Computed values

metal-ferroelectric-metal stack of (001)-oriented P4mm BaTiO3 and Pt(001) electrodes at zero bias, 17 cation planes thick, ending in BaO, fcc Pt strained to fit the film, abrupt single-domain model, with La in place of all the outermost cations at its top interface, polarized away from the top interface, at the interface that the polarization points away from; r²SCAN+rVV10 (remark: not checked against measurements); areal density of contacts from the film's La to the electrode's Pt: 25.4 per nm²; shortest length of contacts from the film's La to the electrode's Pt: 3.36 Å; mean length of contacts from the film's La to the electrode's Pt: 3.36 Å